Calculations on hexagonal Ga3NP2 in P63mc, no. 186 with LDA (remark: doubtful: it includes the strain energy of another functional's geometry) yield an energy of formation of -0.32 eV per atom.

Calculations on tetragonal zirconium ruthenium nitride (ZrRu2N3) in P4/mmm, no. 123 with HSE06 (remark: doubtful: it includes the strain energy of another functional's geometry) yield an energy of formation of -0.19 eV per atom.

Calculations on tetragonal hafnium titanium carbide (Hf2Ti2C3) in I4/mmm, no. 139 with PBEsol yield an energy of formation of -0.79 eV per atom.

Calculations on orthorhombic Cu2Ir intermetallic in Cmcm, no. 63 with LDA yield an energy of formation of 0.16 eV per atom.

Calculations on orthorhombic InAl3P3Sb in Pmm2, no. 25 with LDA yield an energy of formation of -0.38 eV per atom.

Calculations on rhombohedral rubidium potassium gold antimonide (RbK4AuSb2) in R-3m, no. 166 with HSE06 yield an energy of formation of -0.53 eV per atom.

With SCAN+rVV10, we obtain for tetragonal In4AlP4As in I-4m2, no. 119 an energy of formation of -0.38 eV per atom.

With LDA+SOC, we obtain for cubic francium cadmium iodide (FrCdI3) in Pm-3m, no. 221 an energy of formation of -1.21 eV per atom.

With HSE06, we obtain for Mg2PtCu in Fm-3m (remark: doubtful: it includes the strain energy of another functional's geometry) an energy of formation of -0.59 eV per atom.

Calculations on Ca2CdAl7 in P4mm with r2SCAN yield an energy of formation of -0.24 eV per atom.

With HSE06, we obtain for Al3Ga2PAs4 in Imm2 an energy of formation of -0.57 eV per atom.

With r2SCAN+SOC, we obtain for tetragonal LaTiCu2Ga intermetallic in I-4m2, no. 119 an energy of formation of -0.27 eV per atom.

With TM, we obtain for trigonal Pb2SnSSe2 in P-3m1, no. 164 an energy of formation of -0.53 eV per atom.

Calculations on orthorhombic CuC2N3 in Cmcm, no. 63 with rVV10 yield an energy of formation of 0.24 eV per atom.

With optB88-vdW, we obtain for tetragonal AgIn5 intermetallic in P4/mmm, no. 123 an energy of formation of 0.01 eV per atom.

With LDA, we obtain for rhombohedral indium gallium aluminum nitride (In2GaAl2N5) in R3m, no. 160 (remark: doubtful: it includes the strain energy of another functional's geometry) an energy of formation of -0.84 eV per atom.

Calculations on tetragonal Y4AgCd intermetallic in P4/mmm, no. 123 with PBEsol yield an energy of formation of -0.20 eV per atom.

Calculations on monoclinic Zr4Si7Ge in Cm, no. 8 with PBEsol yield an energy of formation of -0.75 eV per atom.

With PBEsol, we obtain for orthorhombic SnSi4C5 in Imm2, no. 44 an energy of formation of -0.02 eV per atom.

With r2SCAN, we obtain for KInH2F4 in I422 an energy of formation of -2.05 eV per atom.

Calculations on tetragonal silver aluminum chloride (AgAlCl4) in I-4, no. 82 with r2SCAN yield an energy of formation of -1.41 eV per atom.

With HSE06, we obtain for trigonal Y2ZrAg3 intermetallic in P-3m1, no. 164 an energy of formation of -0.15 eV per atom.

With mBEEF, we obtain for cubic Y2PtCd intermetallic in Fm-3m, no. 225 an energy of formation of -0.84 eV per atom.

Calculations on WRe2O8 in P-3m1 with r2SCAN (remark: doubtful: it includes the strain energy of another functional's geometry) yield an energy of formation of -1.68 eV per atom.